With LDA, we obtain for the (100) surface of Zr2Zn (I4/mmm) (6.6 Å film) a density of electronic states g(E) within roughly 0.2 eV on either side of the Fermi level of 1.486 states/eV per atom. Calculations on InGa₄As₃Sb₂ (Cm, monoclinic) with PBE yield an alloy formation enthalpy from the Cm parent compounds In₅As₃Sb₂ and Ga₅As₃Sb₂ of 1.505 meV atom⁻¹.